formula; space group; theory; result; measured
Al1 Cl1 Se1; Pnnm; r2SCAN+rVV10; "density ρ 3.07 g/cm3; formation energy ΔEcp relative to the most competing phases 3 meV atom⁻¹; cohesive energy of the solid 3.96 eV atom⁻¹"; Al1 Cl1 Se1 (monoclinic, P21/m): density = 2.43 g/cm³
strontium manganite; P6_3mc; r2SCAN+U; density ρ 5.02 g/cm3; -
Rb3NiF6 (rubidium nickel fluoride); C2/m; r2SCAN+U; "density ρ 4.17 g/cm3; formation energy ΔEcp relative to the most competing phases -2 meV atom⁻¹"; -
Cs2 P1 Pd1 Sb1; P2_1/m; r²SCAN; "density ρ 4.86 g/cm3; formation energy ΔEcp relative to the most competing phases 26 meV atom⁻¹; cohesive energy of the solid 2.90 eV atom⁻¹"; -
CaCuAs (calcium copper arsenide); P6_3/mmc; r2SCAN+rVV10; "density ρ 5.05 g/cm3; formation energy ΔEcp relative to the most competing phases -86 meV atom⁻¹; cohesive energy of the solid 4.08 eV atom⁻¹"; -
hexagonal Laves phase GdOs2; -; GGA-PBE; "density ρ 16.25 g/cm3; formation energy ΔEcp relative to the most competing phases -144 meV atom⁻¹; cohesive energy of the solid 7.07 eV atom⁻¹; D(EF) 1.10 per eV per atom"; -
rock-salt YAs; Fm-3m; GGA-PBE; "density ρ 5.51 g/cm3; formation energy ΔEcp relative to the most competing phases -373 meV atom⁻¹; cohesive energy of the solid 5.15 eV atom⁻¹; D(EF) 0.11 per eV per atom"; density = 5.59 g/cm³ (298 K), cohesive energy = 1043 kJ/mol (heats of formation)
TlI7 (thallium iodide); P4/mbm; r2SCAN+rVV10; "density ρ 5.60 g/cm3; cohesive energy of the solid 1.72 eV atom⁻¹"; -